DFT results

compound	space group	method	computed band gap [eV]
(BCl3)(BrCl)	Cm	r²SCAN+D4	2.57